Simulation summary

We ran rev-vdW-DF2 on a two-dimensional crystal of Pb2CdO2Cl2 (No. 12) (1 layer) and found that its hole eff. mass (directional harmonic avg.) is 2.122 m_e.
We ran BLYP on Mg2Sn3O8 (No. 12) (remark: doubtful) and found that its hole eff. mass (directional harmonic avg.) is 2.252 m_e.
When RbTlI2 (No. 160) is calculated with vdW-DF-cx, the hole eff. mass (directional harmonic avg.) is 1.822 m_e.
We ran v2-sregTM on a two-dimensional crystal of SbAt3 (No. 148) (2 layers) and found that its hole eff. mass (directional harmonic avg.) is 1.460 m_e.
When SnGeS2Se2 (Cm) is calculated with r2SCAN+D3(BJ) (remark: doubtful: differences from other cells or methods may come from unequal k-meshes, smearings or other settings), the hole eff. mass (directional harmonic avg.) is 0.582 m_e.
We ran r2SCAN+rVV10 on Sn2Ge2SeS5 (P21) and found that its hole eff. mass (directional harmonic avg.) is 0.683 m_e and its mixing enthalpy with respect to P21/c SnGeSe3 and P21/c SnGeS3 is 4.601 meV per atom.
When K2Sb2STeSe2 (P1) is calculated with r²SCAN, the hole eff. mass (directional harmonic avg.) is 0.951 m_e and the mixing enthalpy with respect to P1 K2Sb2SSe3 and P1 K2Sb2STe3 is 1.699 meV per atom.
We ran PBEsol on Pb5SSe2Te2 (No. 12) (remark: doubtful: it relaxed to a cell whose proportions differ from the given one's by over 8%) and found that its hole eff. mass (directional harmonic avg.) is 0.113 m_e, its arithmetic mean of the Voigt and Reuss shear moduli is 29.00 GPa, its Hill-averaged Young's modulus is 73.12 GPa, its elastic stiffness c11 is 88.09 GPa and its elastic stiffness c12 is 25.82 GPa.